Calculated properties

With PBEsol, we obtain for monoclinic Mo<sub>4</sub>W<sub>2</sub>NbTa<sub>2</sub> (C2/m) a V/N of 16 A^3/atom.